Within HSE06 ΔSCF on r2SCAN+rVV10 geometries, a surface Zn atom (bonded to 3 O, and to O of the adsorbate; 1.3 Å below the adsorbate-free surface's top heavy atom) beside adsorbed atomic O on hydroxylated wurtzite ZnO(0001) (5.6 bridging OH/nm²) (coverage 0.92 × 10¹⁴ cm⁻²) (remark: the slab has an unscreened polarization field; the slab's own field lowers the top's lines by roughly 0.2 eV against the substrate's; a bond of the surface opens) is found to have a core-level Zn 2p3/2 binding-energy shift (relative to the substrate's own line) of 0.50 eV.